Calculations on the band of the symmetric Si-C stretch of CH3 bonded to Si (mixed with the symmetric Si-O stretch of O bonded to two Si; one mode per cell) at the reacting site before the step O-SiMe3* + InMe3 → O-InMe2* + SiMe4 (earlier: SiMe3(NMe2) binds at O-H and loses NMe2 as HNMe2) on hydroxylated α-cristobalite SiO2(101) (single silanols, 4.9 OH/nm²) (1.6 nm² cell) with DFT (PBEsol) (remark: such values missed their lab check in r2SCAN+rVV10; less sure, as it couples to atoms that were held) yield a harmonic vibrational frequency of 586 cm-1.